Relaxed structures from a DFT study of interstitial C at the threading screw (c-type) dislocation in AlN (P63mc)

They can include metastable forms and reference structures, such as a clean host or a free molecule. Learned potentials proposed many of the starting structures, and made any amorphous part.

The defect in the dipole's cell (Al336CN336), relaxed in r2SCAN:
673
Lattice="17.0646 -18.8737 2.4891 20.2065 18.8737 -2.4891 0 0 9.9566" pbc="T T T"
N 26.638 11.702 -1.425
N 17.374 11.663 -1.329
N 15.827 14.321 -1.325
N 20.455 11.69 -1.208
N 23.545 11.705 -1.241
N 18.898 14.402 -1.114
N 21.997 14.407 -1.061
Al 14.23 9.871 -1.011
Al 26.663 9.902 -0.881
Al 15.805 7.21 -0.812
Al 17.353 9.872 -0.761
Al 15.791 12.53 -0.829
N 20.435 17.107 -0.82
Al 25.098 7.223 -0.742
Al 20.452 9.884 -0.651
Al 23.552 9.902 -0.691
Al 25.111 12.59 -0.682
Al 18.905 7.182 -0.635
Al 22.009 7.189 -0.61
Al 18.894 12.58 -0.63
Al 22 12.589 -0.58
Al 17.355 4.497 -0.539
Al 23.57 4.491 -0.495
Al 17.324 15.271 -0.54
Al 20.46 4.492 -0.443
Al 20.442 15.278 -0.407
Al 18.906 1.805 -0.204
Al 21.999 1.801 -0.175
Al 25.089 1.784 -0.224
N 4.907 4.503 -0.111
N 31.073 1.763 -0.011
Al 17.316 -0.881 0.119
Al 20.42 -0.89 0.12
Al 1.785 0.885 0.067
Al 4.887 0.885 0.081
Al 35.934 0.882 0.086
N 32.81 4.51 0.146
N 7.977 4.608 0.1
Al 14.126 -0.919 0.212
Al 23.493 -0.901 0.186
Al 7.933 0.929 0.248
Al 32.746 0.902 0.179
N 9.331 2.07 0.172
Al 26.499 -0.967 0.381
N 9.598 7.196 0.415
Al 15.772 -3.576 0.508
Al 6.446 3.593 0.48
N 11.068 -4.485 0.599
Al 25.053 -3.636 0.591
Al 29.585 -1.459 0.579
N 11.159 4.492 0.598
N 29.696 4.55 0.644
N 11.155 9.883 0.564
N 29.748 -4.531 0.708
Al 11.062 1.498 0.676
Al 12.67 -3.519 0.829
Al 31.284 3.563 0.822
Al 7.976 6.34 0.817
N 12.71 7.191 0.773
Al 26.596 -6.369 0.932
Al 9.444 3.764 0.887
N 28.177 7.226 0.858
N 14.257 9.885 0.89
N 7.973 -4.471 1.049
Al 28.055 -3.768 1.022
N 31.409 -1.948 1.008
N 12.876 1.953 1.049
N 26.625 9.898 1.018
N 14.287 4.544 1.11
N 26.59 4.548 1.139
N 15.821 7.198 1.089
N 17.364 9.884 1.138
N 15.809 12.575 1.066
Al 11.132 -6.268 1.175
N 9.556 -1.73 1.216
N 28.113 1.874 1.192
Al 11.118 6.291 1.179
Al 29.779 6.329 1.246
N 25.067 7.216 1.154
N 20.449 9.892 1.25
N 23.532 9.909 1.209
N 25.083 12.607 1.22
Al 9.571 -8.966 1.307
Al 29.731 -6.324 1.29
N 4.893 -4.465 1.337
N 18.906 7.173 1.265
N 21.994 7.184 1.292
Al 12.672 8.984 1.332
N 18.902 12.6 1.271
N 21.991 12.606 1.319
N 17.355 4.465 1.361
N 23.542 4.48 1.409
N 17.354 15.307 1.357
Al 8.012 -6.285 1.544
Al 9.562 -3.609 1.507
N 6.422 -1.767 1.52
N 20.452 4.466 1.46
Al 28.219 9.01 1.453
Al 14.221 11.674 1.483
N 20.446 15.303 1.492
Al 31.303 -3.658 1.577
N 34.365 -1.748 1.595
N 15.778 1.743 1.597
Al 12.708 3.672 1.569
Al 28.19 3.696 1.556
Al 14.24 6.333 1.588
Al 26.652 6.345 1.642
Al 15.789 8.993 1.631
N 3.339 -1.765 1.655
N 18.891 1.762 1.698
N 21.996 1.765 1.728
N 25.066 1.788 1.668
Al 25.098 9.006 1.718
Al 17.345 11.669 1.748
Al 26.648 11.669 1.658
Al 15.793 14.347 1.723
Al 17.341 6.287 1.827
Al 18.898 8.978 1.807
Al 22.001 8.989 1.84
Al 23.549 11.693 1.838
Al 6.461 -3.601 1.908
Al 29.509 0.935 1.856
Al 15.781 3.6 1.931
Al 20.452 6.286 1.929
Al 23.555 6.298 1.876
Al 20.445 11.683 1.868
N 17.31 -0.932 2.014
N 20.428 -0.928 2.021
N 1.79 0.925 1.968
N 4.893 0.932 1.986
N 35.949 0.932 1.981
Al 25.11 3.625 2.005
Al 18.887 14.376 1.963
Al 21.996 14.381 2.017
Al 3.348 -3.595 2.064
N 14.102 -0.975 2.132
N 23.523 -0.928 2.087
N 7.939 0.943 2.112
N 32.773 0.99 2.097
Al 18.895 3.595 2.099
Al 22.007 3.598 2.125
Al 7.88 -0.884 2.218
N 26.555 -0.915 2.245
Al 32.723 -0.935 2.176
N 29.458 -0.788 2.237
Al 10.675 -0.722 2.197
Al 14.145 0.945 2.201
N 18.856 -14.379 2.316
N 18.876 -3.613 2.284
N 21.988 -3.618 2.321
Al 4.884 -0.908 2.325
Al 35.936 -0.907 2.332
Al 26.61 0.927 2.291
Al 20.44 17.068 2.253
N 15.728 -14.376 2.391
N 15.759 -3.614 2.402
Al 1.786 -0.908 2.356
Al 17.327 0.907 2.359
Al 20.444 0.906 2.408
Al 23.549 0.913 2.429
N 10.969 0.994 2.432
N 6.467 3.619 2.386
N 17.308 -11.689 2.501
N 20.421 -11.685 2.484
N 18.872 -8.993 2.524
N 17.321 -6.298 2.501
N 20.431 -6.301 2.462
N 25.099 -3.624 2.493
N 23.521 -11.653 2.614
N 15.766 -8.996 2.626
N 21.979 -8.987 2.569
N 23.546 -6.312 2.573
N 14.194 -11.67 2.665
N 14.213 -6.327 2.692
N 12.642 -3.672 2.734
Al 15.749 -1.766 2.745
Al 18.875 -1.784 2.694
Al 21.981 -1.787 2.732
Al 3.345 1.781 2.661
Al 34.419 1.778 2.729
N 9.551 3.69 2.747
N 31.323 3.773 2.702
N 8.022 6.319 2.716
Al 17.301 -15.296 2.848
Al 20.41 -15.297 2.844
N 25.103 -8.999 2.759
N 26.659 -6.307 2.833
Al 6.428 1.784 2.771
N 12.647 -8.971 2.873
Al 20.43 -4.484 2.943
N 28.196 -3.593 2.906
Al 25.069 -1.783 2.873
Al 14.189 -15.293 2.992
Al 18.867 -12.601 3.023
N 11.08 -11.647 2.967
Al 17.331 -4.479 2.982
Al 23.531 -4.493 3.046
Al 9.491 1.844 3.048
Al 4.901 4.481 2.964
Al 15.764 -12.595 3.11
Al 21.964 -12.592 3.082
Al 17.329 -9.9 3.139
Al 20.422 -9.895 3.115
Al 18.88 -7.189 3.083
Al 21.974 -7.188 3.123
N 11.085 -6.284 3.075
Al 28.199 -1.702 3.111
N 11.159 6.267 3.079
N 29.748 6.373 3.135
Al 23.513 -9.877 3.239
N 9.533 -8.965 3.203
Al 15.791 -7.2 3.195
N 29.777 -6.279 3.19
Al 14.247 -4.528 3.182
Al 31.501 2.035 3.207
Al 7.973 4.515 3.232
Al 32.909 4.583 3.214
N 12.71 8.959 3.232
Al 12.662 -12.575 3.342
Al 14.228 -9.882 3.31
Al 25.076 -7.198 3.31
Al 26.615 -4.492 3.34
Al 12.733 -1.949 3.321
N 7.952 -6.315 3.444
N 9.421 -3.714 3.376
N 28.118 3.79 3.44
N 28.191 9.025 3.353
N 14.27 11.653 3.381
Al 26.633 -9.888 3.493
Al 12.682 -7.183 3.472
N 31.335 -3.54 3.498
N 12.678 3.518 3.467
N 14.255 6.263 3.482
N 26.615 6.364 3.539
Al 9.564 7.18 3.485
N 15.814 8.962 3.529
Al 11.125 -9.867 3.604
Al 28.187 -7.194 3.611
N 29.756 1.472 3.562
N 25.078 9.012 3.617
Al 11.123 9.871 3.643
N 17.379 11.656 3.643
N 26.63 11.69 3.558
N 15.86 14.332 3.609
Al 11.102 -4.496 3.664
Al 11.076 4.486 3.695
Al 29.795 4.59 3.695
N 17.358 6.259 3.726
N 18.914 8.962 3.706
N 22 8.98 3.741
N 23.544 11.707 3.738
Al 9.566 -7.187 3.828
Al 29.721 -4.487 3.774
N 6.421 -3.569 3.817
N 10.965 -1.374 3.798
N 15.8 3.558 3.822
N 20.457 6.263 3.829
N 23.546 6.273 3.779
N 20.457 11.686 3.77
N 25.106 3.58 3.912
Al 12.665 7.176 3.863
Al 28.223 7.239 3.936
N 18.911 14.39 3.865
N 22.003 14.407 3.918
N 3.331 -3.568 3.963
N 18.905 3.566 3.997
N 22.01 3.565 4.025
Al 14.23 9.863 3.97
N 7.899 -0.866 4.065
N 32.818 -0.843 4.114
N 14.143 0.866 4.117
Al 26.658 9.897 4.101
Al 15.804 12.533 4.139
Al 7.963 -4.582 4.165
Al 9.286 -2.047 4.204
N 4.873 -0.875 4.225
N 35.96 -0.872 4.229
N 26.72 0.931 4.2
Al 28.121 2.105 4.211
Al 14.208 4.479 4.164
Al 26.633 4.615 4.229
Al 15.784 7.177 4.166
Al 25.092 7.234 4.236
Al 17.348 9.862 4.216
N 20.454 17.106 4.156
N 1.787 -0.878 4.255
N 17.331 0.875 4.252
N 20.462 0.877 4.307
N 23.589 0.875 4.33
Al 12.481 1.766 4.278
Al 18.897 7.175 4.342
Al 20.45 9.881 4.328
Al 23.549 9.905 4.289
Al 25.111 12.593 4.297
Al 4.894 -4.494 4.416
Al 31.351 -1.902 4.419
Al 17.33 4.484 4.437
Al 22.005 7.187 4.371
Al 18.898 12.571 4.35
Al 22.001 12.589 4.399
Al 17.346 15.258 4.442
Al 20.457 4.486 4.537
Al 23.572 4.492 4.495
N 15.819 -1.819 4.64
N 18.913 -1.811 4.592
N 22.038 -1.814 4.633
Al 34.389 -1.805 4.628
N 3.378 1.809 4.561
Al 15.727 1.799 4.617
N 34.508 1.834 4.622
Al 20.451 15.276 4.571
N 17.305 -15.259 4.749
N 20.418 -15.263 4.745
Al 3.339 -1.805 4.739
Al 6.426 -1.804 4.656
N 6.514 1.806 4.672
N 20.452 -4.502 4.843
N 25.211 -1.805 4.776
Al 18.889 1.801 4.767
Al 22.024 1.798 4.804
Al 25.172 1.792 4.755
N 14.191 -15.242 4.891
N 18.872 -12.579 4.923
N 17.341 -4.503 4.881
N 23.578 -4.507 4.947
N 9.698 1.849 4.906
N 4.934 4.492 4.867
N 15.76 -12.566 5.01
N 21.982 -12.575 4.983
N 17.329 -9.893 5.039
N 20.434 -9.889 5.015
N 18.887 -7.196 4.983
N 21.997 -7.195 5.022
Al 1.822 0.884 5.049
N 31.746 2.181 5.021
Al 17.308 -17.091 5.149
N 23.543 -9.882 5.138
N 15.793 -7.216 5.093
N 14.274 -4.599 5.077
Al 17.364 -0.883 5.085
Al 20.467 -0.888 5.096
Al 4.93 0.881 5.071
Al 36.02 0.881 5.073
N 8.056 4.504 5.122
N 32.923 4.665 5.114
N 12.663 -12.496 5.232
N 14.215 -9.855 5.208
N 25.115 -7.207 5.206
N 26.706 -4.51 5.228
N 12.918 -2.06 5.154
N 28.536 -1.75 5.186
Al 14.317 -0.922 5.237
Al 23.599 -0.891 5.162
Al 8.124 0.92 5.177
Al 33.021 0.938 5.219
Al 26.811 -0.904 5.348
Al 30.149 1.435 5.335
Al 18.866 -14.397 5.394
N 26.667 -9.9 5.391
N 12.655 -7.178 5.372
Al 18.9 -3.579 5.363
Al 22.004 -3.587 5.397
N 9.61 7.176 5.383
Al 15.769 -14.387 5.472
N 11.098 -9.842 5.5
N 28.235 -7.216 5.508
Al 20.438 -6.282 5.54
Al 15.803 -3.589 5.468
Al 6.473 3.574 5.474
N 11.156 9.854 5.541
Al 17.33 -11.695 5.58
Al 20.422 -11.694 5.562
Al 18.883 -8.988 5.601
Al 21.975 -8.986 5.649
Al 17.346 -6.283 5.576
N 11.091 -4.479 5.564
Al 25.113 -3.589 5.582
N 11.183 4.487 5.588
N 29.815 4.676 5.581
Al 14.243 -11.65 5.743
Al 23.51 -11.679 5.701
Al 15.801 -8.991 5.706
N 9.538 -7.171 5.728
Al 23.538 -6.291 5.651
N 29.831 -4.536 5.666
Al 11.184 -1.493 5.652
Al 25.081 -8.998 5.834
Al 14.275 -6.332 5.784
Al 9.579 3.518 5.809
Al 8.015 6.28 5.787
N 12.709 7.172 5.759
N 28.187 7.253 5.838
Al 26.643 -6.306 5.9
Al 12.805 -3.757 5.863
Al 28.231 -3.589 5.93
Al 31.443 3.805 5.886
N 14.264 9.858 5.868
Al 11.139 -11.63 6.048
Al 12.687 -8.966 5.95
N 9.371 -1.945 6.016
N 28.575 2.2 6.007
N 14.277 4.475 6.046
N 26.635 9.924 6
N 15.843 12.523 6.038
Al 11.132 -6.28 6.138
N 7.962 -4.534 6.069
N 26.637 4.571 6.122
N 15.818 7.172 6.062
N 25.074 7.226 6.133
N 17.373 9.86 6.115
N 12.695 1.733 6.211
Al 11.115 6.269 6.169
Al 29.815 6.407 6.217
N 18.914 7.164 6.243
N 20.456 9.885 6.229
N 23.537 9.913 6.188
N 25.094 12.62 6.195
Al 9.576 -8.963 6.281
Al 29.741 -6.318 6.279
N 4.894 -4.459 6.316
N 31.411 -1.881 6.269
N 17.361 4.465 6.34
N 22.008 7.173 6.272
Al 12.676 8.966 6.311
N 18.913 12.589 6.252
N 21.999 12.608 6.298
N 17.365 15.288 6.349
N 23.59 4.444 6.397
N 20.471 4.459 6.438
Al 28.224 9.034 6.434
Al 8.007 -6.323 6.546
Al 9.54 -3.666 6.534
N 34.437 -1.778 6.528
N 15.832 1.77 6.52
Al 12.688 3.613 6.501
Al 14.236 6.287 6.542
Al 14.238 11.646 6.453
N 20.457 15.303 6.469
Al 31.339 -3.727 6.591
N 3.356 -1.761 6.641
N 6.47 -1.738 6.552
Al 28.298 3.871 6.558
Al 26.656 6.367 6.626
Al 15.793 8.971 6.604
Al 26.67 11.706 6.637
N 25.228 1.671 6.672
N 18.918 1.764 6.668
N 22.041 1.751 6.705
Al 25.105 9.018 6.697
Al 17.362 11.641 6.727
Al 15.833 14.274 6.732
Al 29.838 -1.074 6.759
Al 17.347 6.284 6.805
Al 18.907 8.968 6.785
Al 22.01 8.983 6.817
Al 20.456 11.678 6.847
Al 23.559 11.699 6.816
Al 6.468 -3.595 6.888
N 1.809 0.926 6.95
Al 15.791 3.604 6.908
Al 20.461 6.279 6.907
Al 23.574 6.281 6.853
Al 18.902 14.37 6.942
N 17.343 -17.059 7.049
Al 3.354 -3.592 7.047
N 17.356 -0.93 6.99
N 20.457 -0.931 6.996
N 29.994 0.706 6.994
N 4.935 0.934 6.966
N 35.968 0.927 6.978
Al 25.181 3.56 6.981
Al 22.008 14.383 6.995
N 23.571 -0.965 7.06
N 14.308 -0.94 7.103
N 32.885 0.924 7.082
N 8.145 0.98 7.097
C 28.567 1.22 7.144
Al 18.908 3.594 7.072
Al 22.031 3.586 7.103
Al 8.102 -0.94 7.164
Al 32.924 -0.91 7.196
Al 11.583 0.716 7.188
Al 14.376 0.886 7.214
Al 20.452 17.068 7.236
N 18.878 -14.377 7.295
N 18.89 -3.614 7.263
N 21.995 -3.632 7.297
N 26.676 -1.232 7.252
Al 1.802 -0.907 7.337
Al 4.921 -0.905 7.309
Al 35.967 -0.914 7.323
Al 17.369 0.91 7.332
N 15.769 -14.356 7.371
N 20.435 -6.308 7.44
N 15.783 -3.615 7.374
N 11.274 -0.999 7.417
Al 20.47 0.903 7.381
Al 23.595 0.883 7.4
N 6.486 3.615 7.37
N 17.324 -11.681 7.48
N 20.433 -11.692 7.463
N 18.879 -8.994 7.502
N 21.984 -9.007 7.547
N 17.332 -6.298 7.477
N 23.538 -6.344 7.549
N 25.083 -3.715 7.474
Al 26.679 0.61 7.482
N 23.543 -11.692 7.596
N 14.233 -11.617 7.643
N 15.781 -8.978 7.606
Al 3.366 1.781 7.637
N 25.1 -9.029 7.731
N 14.232 -6.308 7.684
N 12.7 -3.685 7.723
Al 18.9 -1.785 7.674
Al 21.992 -1.8 7.706
Al 6.498 1.767 7.707
Al 34.408 1.775 7.744
N 9.607 3.675 7.714
N 8.033 6.326 7.678
Al 17.326 -15.292 7.829
Al 20.43 -15.299 7.823
N 12.66 -8.944 7.85
N 26.65 -6.386 7.789
N 28.215 -3.79 7.81
Al 15.82 -1.781 7.765
N 31.267 3.605 7.758
N 11.119 -11.584 7.948
Al 20.433 -4.492 7.922
Al 25.044 -1.895 7.857
Al 4.909 4.472 7.946
Al 14.227 -15.266 7.957
Al 18.877 -12.601 8.003
N 11.091 -6.255 8.04
Al 17.344 -4.483 7.958
Al 23.51 -4.536 8.035
Al 12.76 -1.843 8.032
Al 31.235 1.72 8.009
Al 15.779 -12.58 8.088
Al 21.975 -12.605 8.063
Al 17.335 -9.895 8.12
Al 20.425 -9.903 8.094
Al 18.883 -7.192 8.062
Al 21.969 -7.208 8.102
N 11.162 6.287 8.07
N 29.737 6.32 8.121
Al 23.519 -9.908 8.215
N 9.539 -8.936 8.183
Al 15.803 -7.19 8.183
N 29.78 -6.344 8.18
Al 14.277 -4.509 8.21
Al 8 4.527 8.161
Al 32.867 4.486 8.218
N 12.711 8.969 8.211
Al 12.712 -12.492 8.334
Al 14.243 -9.851 8.293
Al 25.064 -7.238 8.283
Al 26.601 -4.6 8.284
Al 9.519 1.951 8.297
N 28.191 9.012 8.332
Al 12.689 -7.162 8.446
N 7.991 -6.252 8.441
N 31.413 -3.773 8.449
N 9.572 -3.512 8.432
Al 28.049 -2.068 8.387
N 12.828 3.718 8.37
N 14.294 6.319 8.443
N 14.262 11.657 8.354
Al 26.631 -9.912 8.468
N 28.126 3.684 8.463
N 26.617 6.332 8.52
Al 9.564 7.181 8.469
N 15.822 8.983 8.505
Al 11.138 -9.825 8.587
Al 28.182 -7.231 8.593
N 29.788 -1.399 8.619
N 25.084 9.008 8.594
Al 11.119 9.863 8.622
Al 11.174 -4.478 8.662
Al 11.146 4.499 8.655
Al 29.765 4.533 8.726
N 17.368 6.27 8.707
N 18.916 8.967 8.686
N 22.003 8.98 8.718
Al 9.583 -7.16 8.82
Al 29.742 -4.558 8.761
N 6.451 -3.552 8.778
N 11.287 1.373 8.783
N 15.827 3.572 8.817
N 20.461 6.266 8.807
N 23.549 6.27 8.753
Al 12.681 7.19 8.829
N 3.348 -3.565 8.945
N 25.097 3.545 8.877
Al 28.218 7.221 8.919
N 18.916 3.568 8.972
N 22.007 3.564 9.001
Al 8.042 -4.471 9.124
Al 31.48 -2.027 9.127
N 8.11 -0.86 9.078
N 32.921 -0.877 9.051
N 14.352 0.867 9.061
Al 9.774 -1.757 9.235
N 1.801 -0.878 9.236
N 4.924 -0.872 9.202
N 35.968 -0.883 9.222
N 17.374 0.875 9.231
Al 28.124 1.881 9.193
Al 12.965 2.049 9.194
Al 14.286 4.586 9.163
Al 26.639 4.566 9.211
N 26.559 0.731 9.318
N 20.452 0.872 9.28
N 23.529 0.854 9.295
Al 4.922 -4.481 9.392
N 3.34 1.81 9.535
Al 6.527 -1.794 9.574
N 18.867 -1.814 9.575
N 21.963 -1.831 9.604
Al 34.402 -1.811 9.648
N 6.432 1.824 9.602
N 34.341 1.808 9.644
N 17.308 -15.261 9.73
N 20.427 -15.263 9.722
N 25.005 -1.893 9.738
Al 3.368 -1.8 9.71
N 15.735 -1.806 9.666
Al 15.823 1.806 9.657
N 20.423 -4.511 9.822
N 14.185 -15.261 9.862
N 18.868 -12.58 9.903
N 17.309 -4.5 9.861
N 23.521 -4.547 9.932
N 12.555 -1.847 9.89
N 15.752 -12.572 9.989
N 21.982 -12.583 9.963
N 17.316 -9.889 10.02
N 20.424 -9.894 9.994
N 18.869 -7.197 9.963
N 21.975 -7.211 10.001
Al 17.316 -17.091 10.133
N 23.531 -9.896 10.113
N 15.762 -7.194 10.08
N 14.192 -4.506 10.101
N 12.64 -12.561 10.234
N 14.2 -9.871 10.193
N 25.079 -7.252 10.183
N 26.594 -4.645 10.184
N 27.882 -2.13 10.19
N 12.637 -7.177 10.344
Al 18.874 -3.582 10.342
Al 15.756 -14.395 10.444
Al 18.868 -14.398 10.372
N 26.661 -9.906 10.371
Al 21.97 -3.596 10.377
Al 20.419 -11.698 10.541
N 11.091 -9.859 10.485
N 28.214 -7.232 10.496
Al 20.422 -6.288 10.518
Al 17.321 -11.696 10.558
Al 18.874 -8.99 10.581
Al 21.966 -8.995 10.626
Al 17.329 -6.28 10.559
Al 23.516 -6.314 10.63
Al 14.224 -11.678 10.727
Al 23.512 -11.687 10.671
Al 15.782 -8.986 10.687
N 9.54 -7.169 10.716
Al 25.066 -9.021 10.814
Al 14.231 -6.284 10.759
Al 12.678 -8.968 10.932
Al 11.124 -11.658 11.032
N 17.286 -17.065 12.032
